Compound & Space group & System & Functional & Remark & Mean distance from N to 3 In neighbours (for the defect's N, 64-site cell, one k-point) [Å] & Mean distance from P to 3 P neighbours (for the defect's P, 64-site cell, one k-point) [Å] \\
\hline
zinc-blende InP & F-43m & N–P defect pair (N_P–P_In), C3v-symmetric defect, net charge 0 & HSE06 at r²SCAN's lattice & further local modes may be missing & 2.103 & 2.275 \\